Computed values

r2SCAN ΔSCF on r2SCAN+rVV10 geometries run on bare (110)-oriented molybdenum surface, C atom (bonded to 3 H and C; one of 3 alike) of intact adsorbed (3-aminopropyl)triethoxysilane, adsorbed at an areal density of 0.65/nm² (remark: its lab check passed, but had no case like this; the hole is probably overscreened in this small cell) finished: C 1s binding energy (referenced to the Fermi level, calibrated to one measured line) = 285.70 eV